Simulation summary

Formula	Symmetry	Functional	Remark	Mixing energy relative to ScBi3S6 and ScSb3S6 in the R-3 structure [meV atom⁻¹]
Sc2BiSb5S12	P1, no. 1	r²SCAN+SOC	doubtful: it includes the strain energy of another functional's geometry	0.423
ScBi2SbS6	P1, no. 1	HSE06	doubtful: it includes the strain energy of another functional's geometry	2.206